r2SCAN with the RPA's correction run on AgInTeSe in I212121, neutral Ag vacancy finished: formation energy of a neutral Ag vacancy including the random phase approximation correction = 0.90 eV
r2SCAN+rVV10 with the RPA's correction run on orthorhombic Ag2SiTeS2 in Imm2, No. 44, neutral vacant Ag site finished: formation energy of a neutral Ag vacancy including the random phase approximation correction = 0.84 eV